a Fe₂Ge(100) slab (space group I4/mmm) (slab thickness = 7.6 Å) was studied in r²SCAN, where its net magnetic moment μ equals 1.81 μ_B/atom.
MgCe₆Sn (space group P4/mmm) was studied in MS0, where its net magnetic moment μ equals 1.02 μ_B/atom.
Within HSE06, the (111) surface of Co (space group Fm-3m) (10.0 Å film) is found to have a net magnetic moment μ of 1.91 μ_B/atom.
Within r²SCAN, a Mg₂FeGa₃(110) slab (space group Cmcm) (slab thickness = 9.0 Å) is found to have a net magnetic moment μ of 0.36 μ_B/atom.